DFT results

Task: estimate the r2SCAN+rVV10 result for C4H10CaN8O6 (space group P-1).
Answer: shear modulus 12.6 GPa, Young's modulus 33.5 GPa, Poisson ratio 0.33, density 1.95 g/cm³, hydrostatic bulk modulus 25.2 GPa and universal anisotropy index 13

Q: What does r2SCAN give for TaRhPtCu (space group I-4m2, no. 119)?
A: The shear modulus is 101 GPa, the Young's modulus is 268 GPa, the Poisson ratio is 0.33, the density is 15.6 g/cm³, the hydrostatic bulk modulus is 255 GPa and the universal anisotropy index is 1.0.

Q: What does r2SCAN+rVV10 give for C13H13AgN4O3S (space group P-1)?
A: The shear modulus is 5.8 GPa, the Young's modulus is 15.8 GPa, the Poisson ratio is 0.35, the density is 1.99 g/cm³, the hydrostatic bulk modulus is 15.5 GPa and the universal anisotropy index is 4.2.

Q: What does r2SCAN+rVV10 give for Sr₂GaBiSb (space group Pmmn, no. 59)?
A: The shear modulus is 16.7 GPa, the Young's modulus is 42.8 GPa, the Poisson ratio is 0.28, the density is 5.71 g/cm³, the hydrostatic bulk modulus is 32.8 GPa and the universal anisotropy index is 0.45.